FePtNi2 in P2/m | GGA-PBE | Pt–neighbour distance averaged over the 12 closest atoms: 2.610 angstrom